compound	space group	case	theory	result
β-SeO2	Pmc21	Ag substituting for Se (site 2 of 2), 1 in 8	PBEsol0	computed widest DOS gap near the Fermi level EF 2.711 eV; computed energy separation between the highest filled and lowest empty states 0.000 eV
Al9NiPt5	R3	-	PBEsol	B0 161 GPa